Simulation summary

Crystal & Space group & Case & Functional & Remark & Result & observed \\
\hline
K3BAs2 & C2/c & - & r2SCAN & - & formation energy -0.51 eV/atom & - \\
Y$_3$RuO$_7$ & C222$_1$, #20 & - & HSE06 & - & calculated least direct gap 2.45 eV; calculated band gap with spin-orbit coupling 2.24 eV & - \\
orthorhombic GeS & Pnma & temperature: 300 & Boltzmann equation in r2SCAN+D3 & - & mean lattice thermal conductivity at 300 K by the Boltzmann equation in r2SCAN 5.58 W/(m K); lattice thermal conductivity in its worst direction at 300 K by the Boltzmann equation in r2SCAN 1.97 W/(m K); ratio of the best direction's lattice thermal conductivity to the worst's at 300 K by the Boltzmann equation in r2SCAN 5.29; mean width of the phonons, as a share of their frequency, at 300 K by the Boltzmann equation in r2SCAN 1.25 %; share of the lattice thermal conductivity that is tunnelling between modes at 300 K by the Boltzmann equation in r2SCAN 1.88 % & thermal conductivity = 2 W/(m K) (single crystal, 298 K, approximate) \\
LaHg$_2$ & P6/mmm, #191 & - & r2SCAN & the magnetic order is undecided & net magnetic moment 0.07 μB/atom & - \\
InSb$_2$S$_3$ & P-3m1, #164 & - & r2SCAN+rVV10 & - & bulk modulus 32 GPa & - \\
ε-titanium monoxide & - & - & Meep, on r2SCAN & - & wire-grid extinction ratio at 248 nm 6.6 dB; wire-grid transmittance at 248 nm 31 % & - \\
Ruddlesden-Popper Ba$_2$ZrO$_4$ & - & - & r2SCAN0 & without LO-TO splitting & highest zone-center phonon frequency 553 cm-1 & - \\
Y$_2$CTe & R-3m, #166 & (10-17)-oriented surface & r2SCAN & - & work function 4.18 eV & - \\
HfTiN & C2/m, #12 & - & r2SCAN & - & volume 14.1 Å³/atom & - \\
CeZrSb & I4/mmm & - & r2SCAN & - & largest atomic moment 1.22 μB; magnetisation 0.00 T; size of the spin polarisation at Fermi level 0.00 %; lead of parallel spins over the best other order -9 meV per magnetic atom & - \\
Mg$_3$Pt$_2$Hg & P4/mmm, #123 & - & r2SCAN & - & formation energy -0.68 eV/atom & - \\
Gd2RhIr & Fm-3m & (211) surface & r2SCAN & - & work function 3.08 eV & - \\
Ti4Al2ON & P-3m1 & - & r2SCAN & - & formation energy -1.44 eV/atom & - \\
Sc$_3$Pd$_5$ & Cmmm, #65 & - & r2SCAN, with independent particles & - & film's extinction coefficient k at 193 nm 2.25; film's refractive index n at 193 nm 1.03; thickness for an optical density of 3 at 193 nm 50 nm & - \\
tetragonal TlInTe2 & I4/mcm & - & HSE06, with r2SCAN's spin-orbit correction & - & calculated band gap in the photodiode 0.85 eV & - \\
AlSiTe$_3$ & P-31m, #162 & - & Boltzmann equation in r2SCAN+rVV10 & relaxed again to a volume 8% larger than its try's & share of the lattice thermal conductivity that is tunnelling between modes at 300 K by the Boltzmann equation in r2SCAN 3.30 %; ratio of the best direction's lattice thermal conductivity to the worst's at 300 K by the Boltzmann equation in r2SCAN 5.74; lattice thermal conductivity in r2SCAN with dispersion forces at 300 K in the worst direction 1.14 W/(m K); mean width of the phonons, as a share of their frequency, in r2SCAN with dispersion forces at 300 K 2.0 %; mean lattice thermal conductivity at 300 K by the Boltzmann equation in r2SCAN 4.73 W/(m K) & - \\
Sc$_5$O$_7$ & C2/m, #12 & - & r2SCAN with the coupling to phonons & - & Sommerfeld coefficient γ in r2SCAN, with any correction for spin-orbit coupling 4.30 mJ/(mol K²) & - \\
Mg3ZnO4 & Pm-3m & - & r2SCAN & - & lattice thermal conductivity in its best direction at 300 K by the Boltzmann equation in r2SCAN 22.95 W/(m K) & - \\
Ti3W13 & R-3m & (10-11) surface & r2SCAN & - & surface energy 3.58 J/m2 & - \\
SrPb$_2$SnTe$_4$ & R-3m, #166 & - & r2SCAN+rVV10 & - & bulk modulus 43 GPa & - \\
CdAlON & Pmc2$_1$, #26 & - & strained cells' levels (r2SCAN, without spin-orbit coupling) & - & holes' deformation potential 2.2 eV & - \\
zincite (zinc oxide) & - & - & harmonic phonons in HSE06 (as a correction to r2SCAN's) & - & root-mean-square displacement of O along one axis at 298 K by HSE06 0.08 Å; mean frequency of O's phonons by HSE06 453 cm⁻¹ & - \\
TcNi2 & Immm & (012) surface, no spin & r2SCAN & - & surface energy 2.79 J/m2 & - \\
MnGe2 & I4/mcm & - & r2SCAN & - & density 7.28 g/cm³; energy above competing phases 172 meV/atom; cohesive energy 3.59 eV/atom; states at Fermi level 0.46 per eV per atom & - \\
MnFeSi$_2$ & Fm-3m, #225 & - & r2SCAN & - & volume 10.3 Å³/atom & - \\
Y$_2$GeCl$_2$ & R-3m, #166 & (0001)-oriented surface & r2SCAN+D4 & - & surface energy 0.07 J/m2 & - \\
NiGeF$_6$ & R-3, #148 & (01-12)-oriented surface & r2SCAN & - & surface energy 0.49 J/m2 & - \\
HfCoGe$_2$ & P4/nmm, #129 & - & r2SCAN & - & bulk modulus 130 GPa & - \\
CdBeSe$_2$ & Pna2$_1$, #33 & - & r2SCAN & - & net magnetic moment 0.00 μB/atom & - \\
Ba4Hf3TiO12 & P4/mmm & - & HSE06 & - & volume 14.1 Å³/atom & - \\
In$_3$Te$_2$Se$_2$ & C2/m, #12 & wavelength: 633, thickness: 10 & r2SCAN+rVV10, for the best-conducting or the mean polarisation & - & photon energy at which transitions between bands give an ε2 of 1 for the best-conducting or the mean polarisation 0.39 eV & - \\
ScGaN2 & Pmc21 & - & r2SCAN & - & formation energy -1.22 eV/atom & - \\